{"compound": "CoCp(CO)2 adsorbed on bare NiSi(010), in the setting Pnma, whose b is the shortest axis", "system": "coverage 0.89 per nm², intact", "method": "r2SCAN+rVV10", "remark": "partly dissociated, with a bond stretched by over 18%; the thin slab distorts; the surface is metastable, as it has a lower form", "largest change in Co-C bond length on adsorption [Å]": 2.609, "largest C-C bond length change, adsorbed minus free molecule [Å]": 0.153}